## HfCoGa5 in P4/mmm
PBEsol results
cell volume per atom: 15.5 Å³/atom

## CuS2C2O6F6 in P-1
PBE0 results
largest atomic spin magnetic moment: 0.789 Bohr magnetons

## HgZn3STe3 in R3m
PET-MAD-S 1.6 (machine-learned potential) results
cell volume per atom: 27.8 Å³/atom

## Au3AgIn3Sn2 in C2221
r²SCAN results
cell volume per atom: 23.5 Å³/atom

## Cs2LiCoF6 in P-3m1
SevenNet-l3i5 (machine-learned potential) results
cell volume per atom: 17.7 Å³/atom

## Pt5Ni3 in I-4m2
HSE06 results
calculated E_gap: 0.00 eV

## LuNb2Al4 in I4/mmm, biaxially strained by +1% in the (001) plane
r²SCAN results
ε_⊥ (normal to the (001) plane): -0.623 %

## Pd4CuAu in C2/m
r²SCAN results
electronic density of states near the Fermi level (within about 0.2 eV): 1.250 states/eV per atom

## KMgBiI6 in P312
TASK results
calculated E_gap: 3.88 eV

## FeCuSi in P63/mmc
LDA results
remark: not the ground state
magnetic moment per atom: 0.32 μ_B/atom

## C2H4O2SSe in Pc
r2SCAN+D3(BJ) results
average electron effective mass: 1.01 m₀

## CdAlSbS in R3m
r²SCAN results
lattice parameter a: 4.288 angstrom
lattice constant c: 20.66 angstrom
mass density: 4.440 g/cm³
average nearest-neighbor distance: 2.463 angstrom

## Al3B4P5As2 in Imm2, biaxially strained by +1.5% in the (010) plane
rMS-RPBEl results
calculated direct band gap: 0.327 eV

## CGa4I6O in R3m, under 1 GPa pressure
PET-MAD-S 1.6+D3(BJ) (machine-learned potential) results
cell volume per atom: 32.5 Å³/atom

## PbZn6Te7 in R3m
PBEsol results
orientationally averaged effective hole mass (harmonic average): 0.313 m₀

## PdAu2Sn4 in R-3m
SCAN results
remark: doubtful: it includes the strain energy of another functional's geometry
E_f: -0.25 eV atom⁻¹

## PuGe in Pnma
r²SCAN results
magnetic moment per atom: 2.94 μ_B/atom

## Co6NiPd in Pm, 56% unlike-species pairs, Pm ordering
SevenNet-0 (machine-learned potential) results
E_f: 0.02 eV atom⁻¹

## alpha-Ti in P63/mmc
rSCAN results
⟨v_F⟩: 2.931 10⁵ m/s

## Fe6GeO8 in Fm-3m, under 6 GPa pressure
HSE06 results
magnetic moment per atom: 0.80 μ_B/atom

## InGa2AuP4 in P-42m
PET-OMat-S (machine-learned potential) results
G_H: 23.16 GPa
Hill-averaged Young's modulus: 62.64 GPa
C11: 84.12 GPa
C12: 57.71 GPa
C13: 62.99 GPa
C33: 106.8 GPa

## CaBi2O6 in P-31m
r²SCAN results
average electron effective mass: 0.37 m₀

## SrCdW2O8 in I-4
LC-ωPBE results
calculated E_gap: 10.17 eV

## Fe5Pt4Pd in Pmmm
r²SCAN results
electronic density of states near the Fermi level (within about 0.2 eV): 0.579 states/eV per atom
spin polarization P close to the Fermi level: -49.31 %
largest atomic spin magnetic moment: 3.195 Bohr magnetons